crystal & symmetry & system & method & remark & result \\
\hline
reaction 2 Co(iPr-dad)2(g) + 9 AlH3(N(CH3)3)(g) → Co2Al9(s) + 9 N(CH3)3(g) + 12 C2H4(g) + 8 HCN(g) + 35/2 H2(g) & - & iPr-dad: 1,4-diisopropyl-1,4-diazabutadiene & ωB97M-V with measured sublimation enthalpies and rev-vdW-DF2's formation energy of the solid & this method missed its lab check & ΔHr at 298 K 16.12 eV \\
clean Ru(0001) & - & Si atom (in C8H20N2Si; bonded to 2 N, and to 2 Ru of the surface) of reacted SiH2(NHtBu)2 (split into C8H21N2Si (on Ru) and H (on Ru)), adsorption density 0.63 nm⁻² & PBEsol ΔSCF on r²SCAN+rVV10 geometries & not checked against measurements; other products may be lower & core-level Si 2p3/2 binding-energy shift (relative to Si bonded to 2 H and 2 N in gaseous SiH2(NHtBu)2, after adding the adsorbate-free surface's work function) -0.84 eV \\
Al(CH3)3 adsorbed on the bare IrO2(110) surface & - & non-dissociative adsorption, θ = 0.83 nm⁻² & vdW-DF2 & the same calculation in r2SCAN+rVV10 missed its lab check; the thin slab distorts; at best metastable, as a reacted form is lower in r2SCAN+rVV10 & adsorption energy with respect to half a free trimethylaluminum dimer -1.12 eV \\
monoclinic HfO2 & P21/c & interstitial Hf, net spin 0 μB at charge 0 and 1 μB at charge -1 & HISS & a lower electronic state was found; from an extrapolated curve; such values missed their lab check & Franck–Condon energy EFC in final charge state -1, from the ground-state geometry of initial charge state 0 1.00 eV; Huang–Rhys factor on the q = -1 potential energy surface, starting from the q = 0 structure 45 \\